We ran r2SCAN+rVV10 on an isolated slab with 4 metal-atom layers built from bulk P21/c ZrO2 in the (010) orientation (clean slab) (remark: not checked against measurements; the film left that phase as it relaxed, and what it became depends on the search) and found that its effective coordination number in cation layer 1 (counted from the surface, mean of both faces) is 5.2 and its effective coordination number in cation layer 2 (counted from the surface, mean of both faces) is 6.2.
We ran r2SCAN+rVV10 on a vacuum-separated HfO2 (111) slab containing 6 cation planes and constructed from the non-centrosymmetric orthorhombic structure (space group Pca2_1) (polar axis along c, clean surfaces) (remark: not checked against measurements) and found that its effective coordination number in cation layer 1 (counted from the polarization's positive face) is 5.6, its effective coordination number in cation layer 2 (counted from the polarization's positive face) is 6.7, its effective coordination number in cation layer 3 (counted from the polarization's positive face) is 6.6, its effective coordination number in cation layer 4 (counted from the polarization's positive face) is 6.6, its effective coordination number in cation layer 5 (counted from the polarization's positive face) is 6.7 and its effective coordination number in cation layer 6 (counted from the polarization's positive face) is 5.7.
We ran r2SCAN+rVV10 on an isolated slab with 5 metal-atom layers built from bulk P21/c Hf0.5Zr0.5O2 in the (100) orientation (alternating Hf/Zr atomic layers, clean surfaces) (remark: not checked against measurements) and found that its effective coordination number in cation layer 1 (counted from the face with the higher vacuum level) is 5.2, its effective coordination number in cation layer 2 (counted from the face with the higher vacuum level) is 6.7, its effective coordination number in cation layer 3 (counted from the face with the higher vacuum level) is 6.8, its effective coordination number in cation layer 4 (counted from the face with the higher vacuum level) is 6.8 and its effective coordination number in cation layer 5 (counted from the face with the higher vacuum level) is 4.7.